Q: What does MACE-MPA-0 (machine-learned potential) give for the (11-20) surface of NiAgCu5 [R3m] (3.9 Å film)?
A: The E_surf is 1.36 J/m².

Task: estimate the GGA-PBEsol result for the point defect Al_Sn (next to 4 S and 2 Te) in Pt1 S6 Sn3 Te2 [Cm, monoclinic] (on 1 of 12 sublattice sites).
Answer: substitutional energy -1.07 eV

Q: What does PBEsol+DMFT give for the point defect Ta_Ni in gamma-Ni (on 1 of 27 sublattice sites)?
A: The largest long-lived d-shell local moment in the paramagnetic state is 0.300 Bohr magnetons and the largest unscreened (instantaneous) d-shell local moment is 1.040 Bohr magnetons.

Task: estimate the GGA-PBEsol result for the point defect Ga_Ge in Ba1 Ge1 Li2 O4 [I-42m, tetragonal] (25% Ga substitution) (remark: doubtful: the moment doesn't fit the electron count, so bands are partly filled on this k-mesh).
Answer: total spin moment m_s of the cell 0.811 Bohr magnetons and highest spin magnetic moment among all atomic sites 0.140 Bohr magnetons

Task: estimate the SevenNet-0+D3(BJ) (machine-learned potential) result for ordered Y2Si1.5Ge0.5O7 [P21, monoclinic].
Answer: polycrystalline shear wave velocity 3.664 km/s and Debye characteristic temperature from elastic data 525.7 K

Q: What does r2SCAN+D3(BJ)-ATM give for the (001) surface of CrB-type YSi [Cmcm] (11.4 Å film)?
A: The average DOS within approximately ±0.2 eV of the Fermi level is 0.440 states/eV per atom.

Task: estimate the r2SCAN+D3(BJ)-ATM result for the point defect Ir_Ti in corundum-type Ti2O3 [R-3c, rhombohedral] (on 1 of 16 sublattice sites).
Answer: substitutional energy 7.18 eV

Q: What does GGA-PBEsol give for the (110) surface of Hf2MnRh [P4/mmm] (6.7 Å film)?
A: The E_surf is 2.39 J/m².